Simulation summary

Crystal  System  Functional  Remark  Site spin magnetisation (Voronoi-cell integration) [electrons]
Si  interstitial zirconium, charge 0, spin 1, about C3v symmetry, nucleus: Si with 4 Si at 2.31 to 2.35 Å, 4.84 Å from the atom with the most spin, mean of 3 alike  DD-PBE0 on HSE06 geometries  the ground state is unsure; not fully relaxed  0.015